When a Pb substitutional on Sr (PbSr) in strontium hafnium ruthenium oxide (Sr2HfRuO6) [I4/m] (site fraction 1/6) is calculated with SevenNet-0 (machine-learned potential), the substitution energy is 4.13 eV.